Calculated properties

| Formula | Symmetry | Functional | Volume [Å³/atom] |
|---|---|---|---|
| Ru2Ir2BeSi2 (ruthenium iridium beryllium silicide) | Pnma | r²SCAN | 12.4 |